First-principles data

According to r2SCAN ΔSCF, an O atom (of a hydroxyl; neighbours Zn at 1.99 Å (which has 4 O), Zn at 2.09 Å (4 O), Zn at 2.10 Å (4 O); H at 0.968 Å; 0.97 Å from the defect) at interstitial H (charge +1; as a hydroxyl; nearest metals Zn at 2.4 Å, Zn at 2.6 Å, Zn at 2.6 Å, Zn at 3.0 Å and Ga at 3.0 Å) in amorphous Ga-Zn-O with Ga:Zn = 1:5 (remark: a learned potential made the glass; without the cell's charged background, about 0.2 eV higher per unit of positive charge) has a core-level O 1s binding-energy shift (relative to its element's mean in the defect-free film) of 2.06 eV. At the r²SCAN level, Sc-doped wurtzite AlN with Sc on 4.17% of cation sites (cell and ions relaxed to zero stress, single Al₄₆Sc₂N₄₈ SQS cell) (remark: the same calculation in r2SCAN+rVV10 missed its lab check) shows an electromechanical coupling kt² of 7.4 %. At the r2SCAN+rVV10 level, the removal of one surface atom as SiF3(g) on Si0.5Ge0.5(100)-(2×1), with one Cl on each dimer atom, after replacing 6.5 Cl per nm² by F (1.23 nm² cell) (remark: not checked against measurements; a rebuilt layer, which a real surface needn't reach; an upper bound; one random arrangement of the alloy) shows a removal energy (at the easiest site found, with any ligands taken from the surface) of 3.03 eV. According to r2SCAN+rVV10, pseudomorphic Rh on monolayer h-BN has a biaxial misfit strain (positive if stretched) (against its own fcc (111)) of -6.7 %.